At the GGA-PBEsol level, substitutional Mo on the Al site at the Σ3 (111)[1-10] symmetric tilt grain boundary of CsCl-type NiAl (0.57 nm² per solute atom) (remark: not checked against measurements) shows a segregation energy from a substitutional site in bulk NiAl (negative if bound) (most stable site) of -0.74 eV.